DFT results

Formula, System, Method, Remark, Diffusion barrier for 10 Å of travel starting at the global-minimum site [eV]
an extra Ag atom in amorphous HfSiO4, "charge 0, mean over cells", r2SCAN+rVV10 on r2SCAN geometries, not checked against measurements; a learned potential made the glass; charge or spin leaves the guest in some cells, 1.22
an extra Ni atom in amorphous ZrSiO4, "charge +2, mean over cells", r2SCAN+rVV10 on r2SCAN geometries, not checked against measurements; a learned potential made the glass, 1.96
an extra Rh atom in amorphous Zr2Al2O7, "charge +1, mean over cells", HSE06 on r2SCAN geometries, not checked against measurements; a learned potential made the glass; an electronic state is unsure; a lower path may be missing, 2.81
Ni atom inserted into amorphous HfAl2O5, "total charge 0, sample mean over the set of cells", DFT (r2SCAN), not checked against measurements; a learned potential made the glass, 1.99
an extra Ru atom in amorphous Hf2Si2O5N2, "charge 0, mean over cells", PBEsol on r2SCAN geometries, not checked against measurements; a learned potential made the glass; a lower path may be missing, 2.35
Fe atom inserted into amorphous Si3N4, "total charge 0, sample mean over the set of cells", HSE06 on r2SCAN geometries, not checked against measurements; a learned potential made the glass; charge or spin leaves the guest in some cells; the guest binds to a flaw of the glass in some cells; an electronic state is unsure; a lower path may be missing, 3.05
single Co interstitial in low-density amorphous SiO2, "total charge +1, sample mean over the set of cells", DD-PBE0 on r2SCAN geometries, not checked against measurements; the glass is a bond-switching model, 0.69
Co atom inserted into amorphous Al2SiO5, "total charge +2, sample mean over the set of cells", HSE06 on r2SCAN geometries, not checked against measurements; a learned potential made the glass, 2.40
"interstitial W atom in amorphous hydrogenated silicon carbonitride, a-SiCN:H, containing 21 at.% H", "total charge 0, sample mean over the set of cells", PBEsol on r2SCAN geometries, "not checked against measurements; the glass is a bond-switching model; the guest binds to a flaw of the glass in some cells; a lower path may be missing; the glass settles at the lowest site, which raises the barrier", 5.12
Zn atom inserted into amorphous La2Si2O7, "total charge +2, sample mean over the set of cells", r2SCAN+rVV10 on r2SCAN geometries, not checked against measurements; a learned potential made the glass; a lower path may be missing, 2.56
an extra Ta atom in organosilicate glass (SiCOH) with CH2 as a quarter of its bridges, "charge +1, mean over cells", DFT (r2SCAN), not checked against measurements; the glass is a bond-switching model; an electronic state is unsure; a saddle is unconfirmed; a lower path may be missing, 4.94
Mg atom inserted into amorphous WO3, "total charge +2, sample mean over the set of cells", r2SCAN+rVV10 on r2SCAN geometries, not checked against measurements; a learned potential made the glass; a saddle is unconfirmed, 1.98
"interstitial Ti atom in amorphous hydrogenated silicon carbonitride, a-SiCN:H, containing 39 at.% H", "total charge 0, sample mean over the set of cells", DD-PBE0 on r2SCAN geometries, not checked against measurements; the glass is a bond-switching model; an electronic state is unsure; a lower path may be missing, 3.76
Ni atom inserted into amorphous GeO2, "total charge 0, sample mean over the set of cells", DD-PBE0 on r2SCAN geometries, not checked against measurements; a learned potential made the glass; charge or spin leaves the guest in some cells; an electronic state is unsure, 2.99
Rh atom inserted into amorphous Nb2O5, "total charge +3, sample mean over the set of cells", PBEsol on r2SCAN geometries, not checked against measurements; a learned potential made the glass, 2.55
extra Ti atom in OSG (SiCOH) in which one quarter of the bridges are CH2, "total charge 0, sample mean over the set of cells", HSE06 on r2SCAN geometries, not checked against measurements; the glass is a bond-switching model; a lower path may be missing, 2.63
an extra Rh atom in amorphous ZrO2, "charge +1, mean over cells", r2SCAN+rVV10 on r2SCAN geometries, not checked against measurements; a learned potential made the glass; an electronic state is unsure; a lower path may be missing, 2.70
an extra Ni atom in amorphous Si4O5N2, "charge +1, mean over cells", PBEsol on r2SCAN geometries, not checked against measurements; a learned potential made the glass, 2.06
La atom inserted into amorphous Nb2O5, "total charge +3, sample mean over the set of cells", DFT (r2SCAN), "not checked against measurements; a learned potential made the glass; a lower path may be missing; the glass settles at the lowest site, which raises the barrier", 2.74
Zn atom inserted into amorphous SnO2, "total charge +2, sample mean over the set of cells", r2SCAN+rVV10 on r2SCAN geometries, "not checked against measurements; a learned potential made the glass; may be too low, as a lower state was found", 2.56
Sr interstitial in a-SiBCN with 8% H, "total charge 0, sample mean over the set of cells", DFT (r2SCAN), not checked against measurements; the glass is a bond-switching model; the guest binds to a flaw of the glass in some cells, 2.54
an extra Sr atom in amorphous HfO2, "charge +2, mean over cells", PBEsol on r2SCAN geometries, "not checked against measurements; a learned potential made the glass; a lower path may be missing; a saddle is unconfirmed; the glass settles at the lowest site, which raises the barrier", 5.65
isolated Ti atom dissolved in a-SiOₓ of composition x = 1.5, "total charge 0, sample mean over the set of cells", PBEsol on r2SCAN geometries, not checked against measurements; the glass is a bond-switching model; charge or spin leaves the guest in some cells; a lower path may be missing, 2.39
Rh atom inserted into amorphous MgAl2O4, "total charge +1, sample mean over the set of cells", r2SCAN+rVV10 on r2SCAN geometries, not checked against measurements; a learned potential made the glass; a lower path may be missing, 2.25